With r2SCAN meta-GGA, we obtain for N1 Sn1 Ti6 (R-3m) a DOS at E_F of 0.46 per eV per atom.

With r2SCAN meta-GGA, we obtain for Sc3Ag2Ga3 (Cmcm) a DOS at E_F of 0.58 per eV per atom.

With r2SCAN meta-GGA, we obtain for Al1 Fe1 Rh6 (C2/m) a DOS at E_F of 0.77 per eV per atom.

Calculations on MoPd9Cu2 (P4/mmm) with r2SCAN meta-GGA yield a DOS at E_F of 0.93 per eV per atom.